Computed values

[r²SCAN] H-type lanthanum disilicate (#2), (100) facet, O termination above Si, O, LaO, La, 6 O, LaSi, 2 Si and O, from the bulk band edges: ionization potential (IP) = 7.4 eV
[r²SCAN with HSE06 band edges] kesterite Cu2BeSnSe4, H interstitial defect: FWHM at room temperature of the luminescence from hole capture by a centre of charge -1 = 0.22 eV
[HSE] barium oxide (#194), (10-10) facet, BaO termination above BaO, from the bulk band edges: electron affinity (EA) = 0.2 eV [experiment: BaO (Fm-3m): electron affinity 1 eV]
[r²SCAN] Sc3IrC4 (#71), (100) facet, Sc3IrC4 termination above Sc3IrC4: tensile surface stress τ averaged over in-plane directions = 0.6 N/m
[r²SCAN] LaAg2 (#74), (011) facet, Ag termination above LaAg: Δz of surface Ag (positive away from the slab center) = -0.23 angstrom
[r²SCAN with HSE06 band edges] Sr4O(SeO3)Se2 (#6), H interstitial defect: number of singly occupied orbitals in the +1 charge state = 0.00, number of singly occupied orbitals in the 0 charge state = 1, number of singly occupied orbitals in the -1 charge state = 0.00
[r²SCAN] wurtz-stannite Cu2HgSiS4, neutral S monovacancy, lattice site 2a (0 0.71 0.66), μ_S at the S-rich limit: formation energy without structural relaxation = 3.52 eV, change in net magnetic moment = 0.0 μB
[r²SCAN] TiBi2 (#70), (111) facet, Bi termination above 2 Bi: tensile surface stress τ averaged over in-plane directions = 1.6 N/m
[r²SCAN+rVV10 with HSE06 band edges] Cd2ZnSe3 (#44), Zn monovacancy: (-/2-) charge transition level above the VBM = 0.87 eV, (-/2-) charge transition level below the CBM = 0.84 eV
[r²SCAN] Y2Au2In (#127), (110) facet, a half layer of In termination above Y: surface energy σ = 1.2 J m⁻²
[HSE] Al2SnTe (#122), (110) facet, Al2SnTe termination above Al2SnTe, from the bulk band edges: ionization potential (IP) = 5.0 eV
[DD-RSH-CAM] K4GeSe4 (#218), Se monovacancy, 24i site at (0.1, 0.35, 0.61) (remark: further charges may be stable): (2+/+) charge transition level above the VBM = 1.50 eV, (2+/+) charge transition level below the CBM = 2.93 eV, (+/0) charge transition level above the VBM = 2.01 eV, (+/0) charge transition level below the CBM = 2.42 eV